Calculations on gas-phase silyl group transfer between ZrCl4 and Si2Cl6 producing Zr(SiCl3)Cl3 and SiCl4 with ωB97M-V//ωB97X-D3(BJ) yield a Eckart tunneling factor at the highest transition state (100 °C) of 1, a Eckart tunneling factor at the highest transition state (200 °C) of 1, a Eckart tunneling factor at the highest transition state (300 °C) of 1 and a Eckart tunneling factor at the highest transition state (400 °C) of 1.

With DFT (r2SCAN), we obtain for H at the Σ5 symmetric tilt grain boundary with [001] tilt axis and (310) GB plane in bcc W (one segregated atom for every 0.79 nm² of boundary) (remark: this method missed its lab check) a segregation energy from an interstitial site in bulk W (negative if bound) (most stable site) of -1.03 eV.

With LDA on r²SCAN+rVV10 geometries, we obtain for a free-standing (100) film of 6 cation layers cut from β (C2/m) Ga2O3 (indexed on a 12.2 × 3.0 × 5.8 Å cell, 2×1 cell, bare, doped with 1 Si for Ga and 1 N for O per 35 Å² cell, dopants in the middle layers) (remark: not checked against measurements) a solution energy (taking up α-cristobalite and NH3 and giving off β-Ga2O3 and H2O) of 2.039 eV per Si and a magnitude of the change on doping in the vacuum-level step of 0.65 eV.

Calculations on an O atom (bonded to 1 Ga and 2 Zn at 1.82 to 1.95 Å) (the higher in coupling of 2 such) in amorphous Ga-Zn oxide (Ga:Zn = 1:1) (defect-free, quenched sample 6) with LAK on r²SCAN geometries (remark: such values missed their lab check; a learned potential made the glass) yield a quadrupole coupling C_Q of ¹⁷O of 5.50 MHz.

With r²SCAN+rVV10 with HSE06 band edges, we obtain for an interstitial phosphorus atom in stibnite Sb2S3 (Pnma, #62) (at the chemical-potential limit giving the lowest formation energy, Δμ(P) = 0 eV (elemental reference)) (remark: a lower state may be missing; not checked against measurements) a formation energy with Fermi level at valence band top (charge -3) of 5.66 eV and a formation energy with Fermi level in mid gap of 1.07 eV.

Calculations on an extra Co atom in amorphous LaAlO3 (charge +2, Fermi level at mid-gap, mean over cells' lowest sites) with HSE06 on r²SCAN geometries (remark: not checked against measurements; a learned potential made the glass) yield a solution energy (against a free Co atom) of -3.61 eV.

Calculations on a C atom (bonded to 3 H and C; one of 4 alike) of intact adsorbed Zr(NEtMe)4 on bare Mo(110) (coverage 0.65 per nm²) with RPBE ΔSCF on r²SCAN+rVV10 geometries (remark: its lab check passed, but had no case like this; a charge-transfer final state, so the main line may lie higher) yield a core-level C 1s binding energy (from the Fermi level, calibrated to one measured line) of 285.42 eV.

Calculations on Hf on Si's site near the interface of Hf0.5Zr0.5O2/SiO2 on Si(001) (1.5 Å into the amorphous SiO2 from interface 2, the first interface of SiO2 with Hf0.5Zr0.5O2, at a site bonded to 4 O) with HISS (remark: one site in one model; shallow levels aren't counted) yield a stable charge across the gap of Si of 0.00 e.

With PBEsol on HSE06 geometries, we obtain for substitutional ruthenium on the aluminum site in corundum (Al2O3) (charge 0, spin 1/2, about C3 symmetry, nucleus: O with 4 Al at 1.84 to 1.99 Å, 4.38 Å from the atom with the most spin, mean of 3 alike) an isotropic ¹⁷O hyperfine coupling a of -1.59 MHz, an axial ¹⁷O hyperfine coupling b (A∥ = a + 2b) of -0.47 MHz, a quadrupole coupling eQVzz/h of ¹⁷O of 2.11 MHz and a net spin on the atom (in its Voronoi cell) of 0.002 electrons.

Calculations on an unsupported w-GaN(0001) film (P6_3mc, 6 cation layers) (2×2 lateral cell of 35 Å², positive face decorated with OH⁻ and negative face with H⁺, 2 per face per cell) with r²SCAN+rVV10 (remark: not checked against measurements) yield a mean cation Bader charge in cation layer 1 (counted from the polarization's positive face) of 1.65 e, a mean cation Bader charge in cation layer 2 (counted from the polarization's positive face) of 1.63 e, a mean cation Bader charge in cation layer 3 (counted from the polarization's positive face) of 1.63 e, a mean cation Bader charge in cation layer 4 (counted from the polarization's positive face) of 1.63 e, a mean cation Bader charge in cation layer 5 (counted from the polarization's positive face) of 1.63 e and a mean cation Bader charge in cation layer 6 (counted from the polarization's positive face) of 1.64 e.

With one-shot HSE06 on r²SCAN+rVV10 orbitals and geometries, we obtain for a substrate-free ZrO2 film with a thickness of 8 cation layers, cut parallel to the (011) plane of the polar Pca21 crystal (polar axis along c, 3 O replaced by NH on each surface per 38 Å² cell) (remark: not checked against measurements; includes the effect of the field from its faces' net charge; the bare film is only metastable) an energy change from the bare film (per O replaced by NH, taking up NH3 and giving off H2O, negative if favorable) of 0.940 eV.

With rev-vdW-DF2, we obtain for MoH2(NH3)Cp2 adsorbed on Mo/N-terminated β-Mo2N(001) (remark: this method missed its lab check; an adsorbate's ring lies on the surface, and has nearly left its metal) a formation energy (against Mo(s), CH4(g), NH3(g) and H2(g)) of 7.35 eV.

Calculations on a Ga atom (bonded to 5 O at 1.87 to 2.25 Å) in amorphous In-Ga oxide (In:Ga = 2:1) (defect-free, quenched sample 3) with r²SCAN with semicore states (remark: such values missed their lab check; a learned potential made the glass) yield a quadrupole coupling C_Q of ⁷¹Ga of 16.7 MHz.

Calculations on the complex formed by substitutional fluorine on the oxygen site and substitutional nitrogen on the oxygen site in ferroelectric orthorhombic HfO2 (charge +1, spin 1/2, on the O site with 3 Hf at a mean 2.10 Å and the O site with 3 Hf at a mean 2.10 Å, about C1 symmetry, nucleus: O with 3 Hf at 2.03 to 2.17 Å, 2.63 Å from the atom with the most spin) with hybrid DFT (HSE06) (remark: the electron may be partly the host's own) yield a principal ¹⁷O hyperfine value (smallest in size) of -8.62 MHz, a principal ¹⁷O hyperfine value (middle in size) of -8.66 MHz, a principal ¹⁷O hyperfine value (largest in size) of -32.2 MHz and a core-polarization part of the isotropic ¹⁷O hyperfine coupling of 6.32 MHz.

With RPBE//rev-vdW-DF2, we obtain for bond cleavage in adsorbed SiCl3OH yielding SiCl2OH* + Cl* on the Mo/Si termination of tetragonal MoSi2(110) (remark: not checked against measurements) a reaction energy (each species adsorbed separately) of -0.46 eV.

Calculations on the reaction Al(CH3CH(CH2)CH3)Cl* → AlCl* + CH3CH(CH2)CH3* on Al/Cu-terminated θ-CuAl2(101) with optB88-vdW//rev-vdW-DF2 (remark: the same calculation in rev-vdW-DF2 missed its lab check) yield an activation barrier from the adsorbed reactant of 0.73 eV.

With rev-vdW-DF2, we obtain for the band of the antisymmetric deformation of CH3 bonded to Ga (mixed with the antisymmetric deformation of CH3 bonded to Si; 4 modes per cell) at the reacting site after the step Ga(CH3)3(g) → Ga(CH3)2* + CH3* (at two bonded surface atoms (bare Si and bare Si)) on otherwise hydrogen-terminated Si(110) surface (cell area 1.3 nm²) (remark: the product may have lower forms) a harmonic wavenumber (intensity-weighted mean) of 1397 cm-1.

With DFT (r2SCAN), we obtain for an In atom (with a share of the trapped electrons; neighbours O at 2.07, 2.22, 2.27 and 2.46 Å; nearest metal In at 2.87 Å; 2.97 Å from the defect) at interstitial H (charge -1; as a hydroxyl; nearest metals Zn at 2.5 Å, In at 2.8 Å, In at 3.0 Å, In at 3.1 Å and Zn at 3.2 Å) in amorphous phase of In-Ga-Zn-O with 2:1:2 cation stoichiometry (remark: a learned potential made the glass; metals trap two of the electrons, and in HSE06 such forms are almost never as stable as charge +1) a gain of s electrons in the atom's sphere (relative to the same atom without the defect) of 0.12.

Calculations on substitutional phosphorus on the germanium site in ordered GeSe0.25S0.75 (P-1, #2) (ordered alloy, host site 2i (neighbors: 2 × S, 1 × Se, ⟨d⟩ = 2.47 Å)) with hybrid DFT (HSE06) (remark: this method missed its lab check) yield a highest stable charge of 1 e and a lowest stable charge of -1 e.

With DFT (r2SCAN), we obtain for As on Al's site in InAlP2 (P-4m2) a distance from the As atom to its nearest neighbour, P (charge -1) of 2.52 Å and a displacement of the As atom from the lattice site (charge -1) of 0.01 Å.

With HSE06 on r²SCAN geometries, we obtain for an O atom (bonded to 3 In and 1 Ga; 2.67 Å from the defect) at interstitial H (charge -1; as a hydroxyl; nearest metals In at 2.6 Å, In at 2.6 Å, In at 3.0 Å, In at 3.0 Å and Ga at 3.2 Å) in amorphous ternary oxide containing indium and gallium in a mole ratio of 3 to 1 (remark: such values missed their lab check; a learned potential made the glass; it may ionize in a larger cell; metals trap two of the electrons, and in HSE06 such forms are almost never as stable as charge +1; includes a lasting rearrangement of the glass) a quadrupole coupling C_Q of ¹⁷O of 2.95 MHz.

With transition-state theory on r²SCAN+rVV10, we obtain for the etch step (*CH2)SiF(CH3)2 + HCl(g) → *CH3 + SiClF(CH3)2(g) (HCl breaking the last Si-C back bond) on α-cristobalite SiO2(101) with 4.9 single silanols per nm² (1.63 nm² cell) (remark: this method missed its lab check on barriers) a log10 of the rate of crossing the barrier in s⁻¹ (from the gas at 1 Torr, per free site, 25 °C) of -20.3, a log10 of the rate of crossing the barrier in s⁻¹ (from the gas at 1 Torr, per free site, 250 °C) of -10.6, a log10 of the rate of crossing the barrier in s⁻¹ (from the gas at 1 Torr, per free site, 600 °C) of -5.3, a log10 of the rate constant of crossing the barrier in s⁻¹ (from the adsorbed state, 25 °C) of -16.6, a log10 of the rate constant of crossing the barrier in s⁻¹ (from the adsorbed state, 250 °C) of -4.3 and a log10 of the rate constant of crossing the barrier in s⁻¹ (from the adsorbed state, 600 °C) of 2.3.

Calculations on the complex formed by substitutional copper on the zinc site and substitutional sulfur on the oxygen site in wurtzite ZnO (charge +2, spin 1/2, about C1 symmetry, nucleus: Zn with 4 O at 1.91 to 2.03 Å and 1 Cu at 2.59 Å, 2.59 Å from the atom with the most spin) with hybrid DFT (HSE06) (remark: the isotropic part lacks core polarization) yield a principal ⁶⁷Zn hyperfine value (smallest in size) of -5.63 MHz, a principal ⁶⁷Zn hyperfine value (middle in size) of -7.54 MHz and a principal ⁶⁷Zn hyperfine value (largest in size) of -8.61 MHz.

With HSE06 on r²SCAN geometries, we obtain for an O atom (bonded to 3 In and 1 Zn; 3.56 Å from the defect) at an O vacancy with one H 3.5 Å away (charge -1; as H on metal; the missing O was bonded to 1 In and 3 Zn; the metals nearest to the vacant site are In at 1.6 Å, Zn at 1.9 Å, Zn at 2.6 Å, Zn at 2.6 Å and Zn at 3.0 Å) in amorphous ternary oxide containing indium and zinc in a mole ratio of 1 to 5 (remark: such values missed their lab check; a learned potential made the glass; metals trap two of the electrons, and in HSE06 such forms are almost never as stable as charge +1; includes a lasting rearrangement of the glass) a quadrupole coupling C_Q of ¹⁷O of -1.61 MHz.

With binary-encounter-Bethe (BEB) theory on G0W0 levels//ωB97X-D3(BJ), we obtain for gaseous Rh(hfac)(CO) (name: carbonyl(hexafluoroacetylacetonato)rhodium) (remark: not checked against measurements) an electron-impact ionization rate coefficient (Maxwellian electrons, kT = 2 eV) of 6.1e-16 m³/s, an electron-impact ionization rate coefficient (Maxwellian electrons, kT = 3 eV) of 4.4e-15 m³/s, an electron-impact ionization rate coefficient (Maxwellian electrons, kT = 5 eV) of 2.7e-14 m³/s and an electron-impact ionization rate coefficient (Maxwellian electrons, kT = 10 eV) of 1.5e-13 m³/s.

With r²SCAN+rVV10, we obtain for the reaction Sr(HCOO)* + F* → Sr vacancy + SrF(HCOO)(g) at a top Sr atom (originally bonded to 7 F) on SrF2(111) (1.29 nm² surface cell) (remark: not checked against measurements) a desorption energy of the etch product of 6.19 eV.

Calculations on a freestanding [110]-oriented nanowire, 0.97 nm in diameter, of OsSi (Pm-3m, #221) (24-atom Os12Si12 repeat unit) with DFT (r2SCAN) yield a mean change in bond length on relaxing from the ideal cut of -1.4 % and a largest distance between nuclei across the wire of 8.8 Å.

With r²SCAN+rVV10, we obtain for EtOH adsorbed on fluorinated rutile GeO2(110), with 5.6 terminal F and 5.6 bridging F per nm² (not dissociated, surface concentration 0.93E14 cm-2) (remark: not checked against measurements; the gap nearly closes, so it's sensitive to the cell and method; depends on the slab's thickness) an adsorption energy (negative if bound) of -0.51 eV.

With DFT (r2SCAN), we obtain for germanium on the aluminum site at the undissociated basal-plane screw dislocation in AlN (P63mc, #186) (Burgers vector 1/3⟨11-20⟩, line along ⟨11-20⟩, core structure: shuffle set, in the middle of a six-membered ring, one defect per 12.4 Å of line) (remark: not checked against measurements) a transition level above the bulk valence band (+1/-1, at the core) of 3.12 eV and a transition level above the bulk valence band (+1/-1, in the bulk) of 4.15 eV.

Calculations on an In atom (bonded to 5 O; 2.98 Å from the defect) at an O vacancy holding two H (charge 0; as two H on metals; the missing O was bonded to 2 In and 1 Zn; nearest metals Zn at 1.9 Å, In at 2.2 Å, In at 2.4 Å, Zn at 3.2 Å and In at 3.4 Å) in amorphous ternary oxide containing indium and zinc in a mole ratio of 5 to 1 with DFT (r2SCAN) (remark: not checked against measurements; a learned potential made the glass; the structure isn't a minimum in HSE06; with the core hole its sign may differ) yield an initial-state In 1s binding-energy shift (relative to its element's mean in the defect-free film) of -0.25 eV and an initial-state In 1s binding-energy shift (relative to the same atom without the defect) of -0.01 eV.

Calculations on an In atom (bonded to 6 O; 3.84 Å from the defect) at an O vacancy holding two H (charge 0; as two H on metals; the missing O was bonded to 4 In; nearest metals In at 2.1 Å, In at 2.2 Å, In at 2.5 Å, In at 2.5 Å and Ga at 3.6 Å) in amorphous phase of In-Ga-Zn-O with 3:1:2 cation stoichiometry with LAK on r²SCAN geometries (remark: such values missed their lab check, which had only other elements; a learned potential made the glass) yield a quadrupole coupling C_Q of ¹¹⁵In of 62 MHz.

Calculations on one additional C atom incorporated in an amorphous MoN matrix (single cell, most stable site, Mo neighbors at 2.07, 2.10, 2.13, 2.17, 2.22, 2.29 Å) with DFT (r2SCAN) (remark: a learned potential made the glass) yield a Bader charge of C of -1.47 e, a rough partial volume of C of 3.4 Å³ and a largest displacement of a host atom (one of N) of 0.29 Å.